HISS gives orthorhombic CdHg<sub>4</sub>SeTe<sub>4</sub> (0 1 0) (space group No. 44) (6.8-Å-thick slab) a calculated band gap of 1.40 eV.